Within r2SCAN meta-GGA, the (011) surface plane of orthorhombic AlCu2La2 (space group Immm, no. 71) is found to have a surface energy of 0.9 J/m2.